DFT results

rev-vdW-DF2 with spin-orbit coupling run on 5-layer stack of WS2 in AbA CaC BcB AbA BaB stacking, stacking sequence read from the bottom up, capital letters denote anions (remark: not checked against measurements) finished: ⟨φ⟩_2 − ⟨φ⟩_1 (layer averages of the electrostatic potential at the atoms, numbered from the lowest layer) = 68.6 mV, ⟨φ⟩_3 − ⟨φ⟩_2 (layer averages of the electrostatic potential at the atoms, numbered from the lowest layer) = 60.9 mV, ⟨φ⟩_4 − ⟨φ⟩_3 (layer averages of the electrostatic potential at the atoms, numbered from the lowest layer) = 59.9 mV, ⟨φ⟩_5 − ⟨φ⟩_4 (layer averages of the electrostatic potential at the atoms, numbered from the lowest layer) = -8.4 mV
optB86b-vdW run on 5-layer stack of WSe2 in AbA BcB CaC AcA CbC stacking, stacking sequence read from the bottom up, capital letters denote anions (remark: not checked against measurements) finished: ⟨φ⟩_2 − ⟨φ⟩_1 (layer averages of the electrostatic potential at the atoms, numbered from the lowest layer) = -41.1 mV, ⟨φ⟩_3 − ⟨φ⟩_2 (layer averages of the electrostatic potential at the atoms, numbered from the lowest layer) = -50.0 mV, ⟨φ⟩_4 − ⟨φ⟩_3 (layer averages of the electrostatic potential at the atoms, numbered from the lowest layer) = -1.7 mV, ⟨φ⟩_5 − ⟨φ⟩_4 (layer averages of the electrostatic potential at the atoms, numbered from the lowest layer) = -57.7 mV
optB86b-vdW run on 5-layer stack of MoS2 in AbA BaB AcA CaC AcA stacking, stacking sequence read from the bottom up, capital letters denote anions (remark: not checked against measurements) finished: ⟨φ⟩_2 − ⟨φ⟩_1 (layer averages of the electrostatic potential at the atoms, numbered from the lowest layer) = 7.6 mV, ⟨φ⟩_3 − ⟨φ⟩_2 (layer averages of the electrostatic potential at the atoms, numbered from the lowest layer) = -56.8 mV, ⟨φ⟩_4 − ⟨φ⟩_3 (layer averages of the electrostatic potential at the atoms, numbered from the lowest layer) = -1.3 mV, ⟨φ⟩_5 − ⟨φ⟩_4 (layer averages of the electrostatic potential at the atoms, numbered from the lowest layer) = -7.7 mV
r²SCAN+rVV10 run on a 5-layer stack of BN in Ab Bc Ca Ab Bc stacking, sites lettered from the bottom, anions in capitals (remark: not checked against measurements) finished: ⟨φ⟩_2 − ⟨φ⟩_1 (layer averages of the electrostatic potential at the atoms, numbered from the lowest layer) = 143.3 mV, sheet density of electrons donated by layer 1 to layer 2 above = -3.27 ×10¹² cm⁻², ⟨φ⟩_3 − ⟨φ⟩_2 (layer averages of the electrostatic potential at the atoms, numbered from the lowest layer) = 126.1 mV, sheet density of electrons donated by layer 2 to layer 3 above = -3.21 ×10¹² cm⁻², ⟨φ⟩_4 − ⟨φ⟩_3 (layer averages of the electrostatic potential at the atoms, numbered from the lowest layer) = 122.5 mV, sheet density of electrons donated by layer 3 to layer 4 above = -3.20 ×10¹² cm⁻²